Computed values

cubic AlAs, +0.5% (111) biaxial strain / PBEsol / calculated minimum direct band gap 1.769 eV [observed: unstrained AlAs (F-43m): smallest direct gap = 3.02 eV]